Simulation summary

CdSnAsSb [R3m, rhombohedral]
functional: PET-OMat-S (machine-learned potential)
enthalpy of formation: -0.06 eV atom⁻¹

WRu2Al [P4/mmm]
functional: r2SCAN+rVV10
density of states N(E) averaged over approximately E_F ± 0.2 eV: 0.521 states/eV per atom
avg. Fermi velocity v_F: 5.213 10⁵ m/s

palladium selenite, neutral point defect V_Se in a sheet, 40 atoms/cell
functional: HISS
remark: doubtful
electron affinity (EA): 4.29 eV

Ca2LaIr [Pnma, orthorhombic], (010) slab, 14.4 Å slab
functional: r2SCAN+SOC
surface energy: 0.58 J/m^2

MgLa2Cu2 [P4/mbm, tetragonal], (101) slab, 5.2 Å slab
functional: PBEsol
surface energy: 1.08 J/m^2

Cs2MoBr6 [Fm-3m, cubic], neutral point defect V_Cs, 36 atoms/cell
functional: HSE06
cell spin magnetic moment: 7 Bohr magnetons
highest spin moment of any atom: 1.484 Bohr magnetons

ordered K2.5Li0.5Sb [R-3m, rhombohedral], (10-10) slab, 5.1 Å slab
functional: PBEsol
surface energy: 0.25 J/m^2

YTi2Pd9 [P4/mmm, tetragonal], point defect Pt_Pd (site 4 of 4), substitution level 1/18
functional: PET-OMAD-S (machine-learned potential)
substitution energy E_sub: -0.31 eV